DFT results

## ordered Hf0.75Zr0.25O2 (space group P-42m, tetragonal), +2% (001) biaxial strain, out-of-plane dimension fixed
PBEsol results
elastic strain energy: 15.77 meV per atom
mean in-plane stress σ_∥ (positive = tensile): 11.62 GPa

## Mg2TiGeO6 (space group R3, rhombohedral)
MACE-MPA-0 (machine-learned potential) results
remark: without LO-TO splitting
highest optical phonon frequency at Γ: 670 cm-1